Simulation summary

Ru (space group #194), (0001) cleavage with Hf replacing Ru atoms at the fracture plane, Hf areal density 3.95 nm⁻², i.e. 1 per 4 in-plane primitive cells, uncharged cell, interlayer spacing 2.13 Å at the cut by PBEsol on rescaled r2SCAN geometries (remark: not checked against measurements) → change in unrelaxed cleavage energy per Hf atom with respect to the pristine crystal -0.61 eV, maximum traction under rigid separation (estimated at the r2SCAN peak-traction opening) 38.6 GPa, relative shift of the maximum traction from the pure-crystal value, estimated at the opening of maximum traction in r2SCAN -8.4 %